Computed values

Crystal & Case & Theory & Remark & Gibbs free energy of activation ΔG‡ at 25 °C for the greatest climb from the reactants or any previously reached minimum [kJ mol⁻¹] \\
\hline
aqueous-phase acidic hydrolysis of the silicon–nitrogen bond by H$_3$O⁺ in silicon nitride modeled as the Si(OH)$_3$-NH$_2$ cluster & with 3 extra explicit water molecules and 1 M etchant, via an associative route other than the lowest route identified & DLPNO-CCSD(T)/CBS//B3LYP-D4 plus ωB97M-V/SMD solvation & this method missed its lab check; ωB97M-V's Si-N barriers are far below those from measured etch rates & 34.1 \\